Computed values

According to r2SCAN-D4//ωB97X-D3(BJ), the reaction MnI(CO)2(g) → Mn(CO)2(g) + I(g) (remark: not checked against measurements) has a bond dissociation energy at 0 K of 2.58 eV.